DFT results

4H-silicon carbide, interstitial Au, lowest-energy configuration for each charge state | DFT-HSE06 (remark: not checked against measurements) | transition level above the valence band top at a hydrostatic volume change of -1.5% (+2/+1) 0.560 eV | transition level above the valence band top at a hydrostatic volume change of +1.5% (+2/+1) 0.543 eV | transition level above the valence band top at -2% biaxial strain in the (001) plane (+2/+1) 0.560 eV | transition level above the valence band top at +2% biaxial strain in the (001) plane (+2/+1) 0.472 eV | transition level above the valence band top at -1% strain under uniaxial stress along [100] in the most favourable orientation (+2/+1) 0.512 eV | transition level above the valence band top at +1% strain under uniaxial stress along [100] in the most favourable orientation (+2/+1) 0.517 eV